Within r2SCAN + one-dimensional multiphonon theory with HSE06 coupling, a Ta atom occupying a Ga lattice site (Ta_Ga) in zinc-blende gallium monophosphide (space group F-43m, #216) (net spin 0 μB at charge +2 and 1 μB at charge +1) (remark: other routes probably dominate; such values missed their lab check badly, and real capture can be far faster) is found to have a direct multiphonon capture cross-section at 300 K (hole capture at charge +1) of 2.2e-19 cm².

the attack of OH⁻, accompanied by N(CH3)4⁺, that cleaves the Si–O bond of Si(OSiH3)(OH)F-OSiH3 (a molecular model of SiO2) in water (3 further explicit waters, etchant at 1 mol/L, its parts already together, associative path) was studied in PBE0-D3(BJ)/SMD//B3LYP-D4 (remark: this method missed its lab check; the change with temperature is unreliable), where its log10 of the Eyring rate per bond in s⁻¹ (80 °C, 1 mol/L of preassociated etchant) equals 3.4.

the gas-phase oxidative addition TaHCp2 + SiH4 → TaH2(SiH3)Cp2 was studied in r2SCAN-D4//ωB97X-D3(BJ) (remark: the same calculation in ωB97M-V missed its lab check on activation energies; one step's saddle wasn't found in DFT; strong spin-orbit coupling is left out), where its transition-state enthalpy at 298 K (relative to the separated reactants, triplet path, step 1 of 2) equals 73.4 kJ/mol.

A Co atom occupying a Zr lattice site (Co_Zr) in baddeleyite (zirconium(IV) oxide) (charge -2, spin 3/2, about C1 symmetry, nucleus: O with 3 Zr at 2.10 to 2.19 Å and 1 Co at 2.32 Å, 2.32 Å from the atom with the most spin) was studied in r2SCAN on HSE06 geometries (remark: in a test radical the isotropic part was over 25% off the all-electron value), where its isotropic ¹⁷O hyperfine coupling a equals -9.63 MHz and its axial ¹⁷O hyperfine coupling b (A∥ = a + 2b) equals -1.90 MHz.

An O atom (bonded to 2 In and 2 Zn; 3.62 Å from the defect) at interstitial H (charge +1; as a hydroxyl; nearest metals In at 2.6 Å, In at 2.6 Å, In at 2.7 Å, Zn at 2.8 Å and Zn at 2.9 Å) in amorphous indium-zinc oxide (2:1 In:Zn) was studied in r2SCAN (remark: such values missed their lab check; a learned potential made the glass), where its quadrupole coupling C_Q of ¹⁷O equals 2.19 MHz and its field-gradient asymmetry η equals 0.33.

A surface Hf atom (bonded to 3 O and 4 F, and to F of the adsorbate; 2.1 Å below the adsorbate-free surface's top heavy atom) beside intact adsorbed ClF3 on fluorinated monoclinic HfO2(-111), with 18.3 F per nm² (coverage 0.76 per nm²) was studied in HSE06 ΔSCF on r2SCAN+rVV10 geometries (remark: its lab check passed, but had no case like this; the surface is metastable, as it has a lower form; partly dissociated, with a bond stretched by over 18%; a bond of the surface opens; less sure for a transition metal in a compound), where its core-level Hf 4f7/2 binding-energy shift (relative to the substrate's own line) equals 1.04 eV.

Within DD-r2SCAN, a complex of a Mo atom occupying an In lattice site and the In vacancy (Mo_In–V_In) in cubic diindium trioxide (on the In site with 6 O neighbours at a mean 2.18 Å and the In site with 6 O neighbours at a mean 2.19 Å, net spin 1 μB at charge +1 and 0 μB at charge 0) (remark: one charge is never the lowest (negative U); such barriers missed their lab check, and real ones can be far lower) is found to have a classical capture barrier from the configuration-coordinate curves (electron capture at charge +1) of 0.09 eV and a Marcus capture barrier (electron capture at charge +1) of 0.11 eV.

The reaction Br* + H* → HBr(g) (recombinative desorption) at two neighbouring top atoms (C-Br and C-H) on otherwise H-terminated C(111) diamond surface (0.88 nm² cell) was studied in HSE06-D3(BJ)//r2SCAN+rVV10 (remark: its k-points omit Γ, so the gap may be too wide), where its calculated gap of the thin slab with its surface states (before the step) equals 3.76 eV, its highest occupied level of the slab (before the step, relative to vacuum) equals -4.99 eV and its lowest unoccupied level of the slab (before the step, relative to vacuum) equals -1.23 eV.

An O atom (bonded to 2 In and 2 Zn; 3.71 Å from the defect) at interstitial H (charge -1; as a hydroxyl; nearest metals In at 2.3 Å, Zn at 2.5 Å, In at 2.5 Å, In at 2.7 Å and Zn at 3.0 Å) in non-crystalline In–Ga–Zn oxide with [In]:[Ga]:[Zn] = 5:1:3 was studied in r2SCAN (remark: such values missed their lab check; a learned potential made the glass; metals trap two of the electrons, and in HSE06 such forms are almost never as stable as charge +1; includes a lasting rearrangement of the glass), where its quadrupole coupling C_Q of ¹⁷O equals 4.92 MHz and its field-gradient asymmetry η equals 0.31.

Within LAK on r2SCAN geometries, an O atom (bonded to 2 Ga and 1 Zn; 2.59 Å from the defect) at interstitial H (charge -1; as H on metal; nearest metals Ga at 1.6 Å, Ga at 2.5 Å, Ga at 2.9 Å, Ga at 3.0 Å and Ga at 3.2 Å) in amorphous Ga-Zn oxide (Ga:Zn = 2:1) (remark: such values missed their lab check; a learned potential made the glass; usually not the lowest form at this charge) is found to have a quadrupole coupling C_Q of ¹⁷O of 4.63 MHz.

(Si2O)≡Si• + H near the interface of Al2O3/SiO2 on Si(001) (0.6 Å into the Si from interface 1, the upper (001) face of Si against SiO2) was studied in r2SCAN (remark: one site in one model; a lower structure may be missing; the same calculation in HSE06 missed its lab check), where its passivation reaction energy (negative if exothermic) exchanging atoms with H2 molecules (Fermi level at mid-gap of Si) equals -1.32 eV.

Within RPBE//rev-vdW-DF2, CH3N(CH2)CH2CH2N(CH3)CH3 adsorbed on Co/Si-terminated CoSi2(110) (remark: the same calculation in rev-vdW-DF2 missed its lab check) is found to have a formation energy (against CH4(g), NH3(g) and H2(g)) of 7.68 eV.

Within PBE0-D3(BJ)//ωB97X-D3(BJ), the reactant complex of the gas-phase ligand exchange Ni(acac)2 + AlH(CH3)2 → NiH(acac) + Al(acac)(CH3)2 (triplet; acac: acetylacetonate) (remark: not checked against measurements; a ground state's spin is unsure) is found to have an enthalpy at 298 K relative to the separated reactants of -113.8 kJ/mol.

Within r2SCAN, an O atom (bonded to 3 Ga; to 1 In and 3 Ga without the defect; 3.48 Å from the defect) at an O vacancy holding one H (charge +1; as H on metal; the missing O was bonded to 1 In, 2 Ga and 1 Zn; nearest metals Ga at 2.0 Å, Zn at 2.1 Å, In at 2.3 Å, Ga at 2.4 Å and Ga at 3.4 Å) in non-crystalline In–Ga–Zn oxide with [In]:[Ga]:[Zn] = 2:3:1 (remark: such values missed their lab check; a learned potential made the glass; includes a lasting rearrangement of the glass) is found to have a quadrupole coupling C_Q of ¹⁷O of 3.89 MHz and a field-gradient asymmetry η of 0.75.

Within r2SCAN ΔSCF on r2SCAN+rVV10 geometries, a C atom (in C2H5Ga; bonded to 3 H and C) of reacted GaEt3 (split into C2H5Ga (on Pd) and 2 × C2H5 (on Pd)) on clean Pd(111) (coverage 0.95 per nm²) (remark: not checked against measurements; other products may be lower) is found to have an initial-state part of the C 1s shift (relative to C bonded to 3 H and C in gaseous GaEt3, after adding the adsorbate-free surface's work function) of 1.30 eV.

Within B3LYP-D4/C-PCM, the third transition state in the aqueous cleavage of the Si-N bond of SiF3-N(SiH3)2 (a cluster model of silicon nitride) by F⁻ (1 further explicit water, etchant at 1 mol/L, associative path; at this point: H transfer) is found to have a Si-N distance (bond to the leaving group) of 1.963 Å and a magnitude of the imaginary frequency of 1369 cm-1.

Within r2SCAN, dissolved Mg in Ta2N (space group P-31m) (rich limits set by the pure elements or spontaneous vacancies, ignoring other compounds) (remark: not checked against measurements) is found to have an equilibrium activation energy of diffusion as an interstitial, from its most stable site (Ta-rich) of 8.33 eV and an equilibrium activation energy of diffusion as an interstitial, from its most stable site (N-rich) of 9.88 eV.

An Y atom occupying a Ti lattice site (Y_Ti) in anatase titanium(IV) oxide (net spin 2 μB at charge +1 and 1 μB at charge 0) was studied in HISS (remark: the same atoms are lower as another defect; the host also self-traps holes; such values missed their lab check), where its vertical photoionization energy (hole release from charge +1) equals 3.20 eV.

acetylacetone (enol) adsorbed on bare tetragonal SrTiO3(001), SrO-ended (coverage 0.83 per nm², intact) was studied in r2SCAN+rVV10 (remark: the real surface's reconstruction is left out; at best metastable, as a reacted form is lower in r2SCAN+rVV10; a bond of the surface opens), where its shortest bond from adsorbate C to surface Sr equals 3.02 Å, its shortest bond from adsorbate O to surface Sr equals 2.46 Å, its shortest bond from adsorbate C to surface O equals 1.40 Å, its largest change in C-O bond length on adsorption equals 0.142 Å, its largest change in C-C bond length on adsorption equals 0.136 Å and its largest change in O-H bond length on adsorption equals -0.034 Å.

Within rev-vdW-DF2, splitting of Hf(HI)(NH)I3* into Hf(NH)I3* + HI* on the mixed hafnium/nitrogen-terminated HfN(100) surface (remark: this method missed its lab check; freeing the products takes more than this barrier; a reactant or product has no intact minimum) is found to have an activation barrier from the adsorbed reactant of 0.19 eV.

An O atom (bonded to 1 In and 2 Ga; 2.89 Å from the defect) at an O vacancy holding one H (charge -1; as H on metal; the missing O was bonded to 1 In, 1 Ga and 1 Zn; nearest metals Zn at 1.7 Å, In at 2.0 Å, Ga at 2.6 Å, Ga at 3.4 Å and Ga at 3.6 Å) in amorphous InGaZnO4 (cooled at 3 K/ps) was studied in r2SCAN (remark: such values missed their lab check; a learned potential made the glass; metals trap two of the electrons, and in HSE06 such forms are almost never as stable as charge +1), where its quadrupole coupling C_Q of ¹⁷O equals 5.93 MHz and its field-gradient asymmetry η equals 0.69.

Within HSE06-D3(BJ)//r2SCAN+rVV10, the reaction O-Ta(NMe2)4* + H2O2 → O-Ta(NMe2)3(OOH)* + HNMe2 (co-reactant's ligand exchange; following O-H* + Ta(NMe2)5 → O-Ta(NMe2)4* + HNMe2; the grafted Ta is bonded to one O of the surface) on α-cristobalite SiO2(101) slab with 4.9 single Si–OH groups per square nanometer of surface (1.63 nm² cell) is found to have a calculated gap of the thin slab with its surface states (before the step) of 4.72 eV, a highest occupied level of the slab (before the step, relative to vacuum) of -5.68 eV, a lowest unoccupied level of the slab (before the step, relative to vacuum) of -0.96 eV, a calculated gap of the thin slab with its surface states (at the transition state) of 4.10 eV, a calculated gap of the thin slab with its surface states (after the step, with any gaseous product gone) of 4.42 eV and a highest occupied level of the slab (after the step, with any gaseous product gone, relative to vacuum) of -5.91 eV.

Within binary-encounter-Bethe (BEB) theory on G0W0 levels//ωB97X-D3(BJ), gaseous CBrI3 (name: bromotriiodomethane) (remark: not checked against measurements) is found to have a total electron-impact ionization cross section at 70 eV of 22.5 Å², a total electron-impact ionization cross section at 100 eV of 20.6 Å², a total electron-impact ionization cross section at 200 eV of 15.0 Å², a total electron-impact ionization cross section at 500 eV of 8.21 Å² and a total electron-impact ionization cross section at 1000 eV of 4.84 Å².

An In atom (bonded to 6 O; 3.37 Å from the defect) at interstitial H (charge -1; as H on metal; nearest metals Zn at 1.8 Å, In at 2.0 Å, Zn at 2.8 Å, Zn at 3.0 Å and In at 3.0 Å) in amorphous indium-zinc oxide (1:2 In:Zn) was studied in r2SCAN (remark: such values missed their lab check, which had only other elements; a learned potential made the glass; usually not the lowest form at this charge), where its quadrupole coupling C_Q of ¹¹⁵In equals 196 MHz and its field-gradient asymmetry η equals 0.24.

Within DD-PBE0 on HSE06 geometries, a complex of a Se substitutional and a Zn substitutional (Se_Si–Zn_Si) in diamond cubic elemental silicon (charge +1, spin 1/2, about Cs symmetry, nucleus: Si with 4 Si at 2.36 to 2.37 Å, 3.82 Å from the atom with the most spin, mean of 2 alike) (remark: probably depends on the cell's size) is found to have a net spin on the atom (in its Voronoi cell) of 0.026 electrons.

A surface Si atom (bonded to 4 Ni and Si, and to Zr of the adsorbate; 0.2 Å above the adsorbate-free surface's top heavy atom) beside intact adsorbed Zr(NMe2)4 on pristine (010) facet of Pnma NiSi (smallest lattice constant b) (coverage 0.44 per nm²) was studied in RPBE ΔSCF on r2SCAN+rVV10 geometries (remark: its lab check passed, but had no case like this; the thin slab distorts; the surface is metastable, as it has a lower form; partly dissociated, with a bond stretched by over 18%), where its core-level Si 2p3/2 binding energy (from the Fermi level, calibrated to one measured line) equals 98.78 eV and its core-level Si 2p3/2 binding-energy shift (relative to the substrate's own line) equals -0.89 eV.

the reaction Ru(C2H5)Cp(CO)2* → Ru(C2H5)Cp(CO)* + CO* on Ru(10-15) precovered with 8.9 CO per nm² (1.69 nm² cell) was studied in optB88-vdW//rev-vdW-DF2 (remark: the same calculation in rev-vdW-DF2 missed its lab check on clean surfaces' barriers; any barrier to entering the layer is left out), where its energy of the transition state relative to the gas-phase reactant equals -1.42 eV.

Within r2SCAN+rVV10 with HSE06 band edges, a Ba atom occupying a Bi lattice site (Ba_Bi) in BiSbTe3 (space group P2/m, #10) (an ordered alloy) (remark: this method missed its lab check) is found to have a highest stable charge of 0.00 e and a lowest stable charge of -1 e.

Within ωB97M-V/SMD//B3LYP-D4, the first intermediate in the aqueous cleavage of the Sn-O bond of Sn(OH)3-OSn(OH)3 (a cluster model of SnO2) by oxalic acid (3 further explicit waters, etchant at 1 mol/L, a path on which the metal first binds the new group; at this point: with the bond whole and a new group other than water on the metal) is found to have a Sn-O Wiberg bond order (bond to the leaving group) of 0.42 and an intrinsic atomic orbital charge on the leaving O of -0.85 e.

A Zn atom (neighbours O at 1.86, 1.92, 1.98 and 1.99 Å; nearest metal Zn at 2.98 Å; 2.44 Å from the defect) at interstitial H (charge +1; as a hydroxyl; nearest metals Zn at 2.4 Å, Zn at 2.4 Å, Zn at 2.5 Å, Ga at 2.6 Å and Zn at 2.6 Å) in non-crystalline In–Ga–Zn oxide with [In]:[Ga]:[Zn] = 1:3:6 was studied in r2SCAN ΔSCF (remark: not checked against measurements; a learned potential made the glass; without the cell's charged background, about 0.2 eV higher per unit of positive charge), where its core-level Zn 2p binding-energy shift (relative to its element's mean in the defect-free film) equals -0.27 eV.

Within r2SCAN, O_i in a-Ga-Zn-O (Ga:Zn = 1:5) (at a site where it rests at charge 0 as a peroxide ion, with O bonded to Ga at 1.93 Å, Zn at 2.03 Å, Zn at 2.18 Å, and O bonded to Zn at 2.07 Å, Ga at 2.25 Å) (remark: a learned potential made the glass; not checked against measurements, and a related check on crystals missed; one site in one model; includes a lasting rearrangement of the glass) is found to have a transition level above valence band (0/-2) of 0.22 eV.

Within r2SCAN+rVV10, the band of the antisymmetric C-H stretch of CH3 bonded to C (the higher in wavenumber of 2 such; 2 modes per cell) at the reacting site after the step Ru(dmbd)(CO)3 → Ru(dmbd)(CO)2* + CO* (dmbd = 2,3-dimethylbutadiene) on clean W(110) (1.1 nm² cell) (remark: not checked against measurements; the product may have lower forms) is found to have an infrared intensity (per cell, field normal to the surface) of 0.9 km/mol.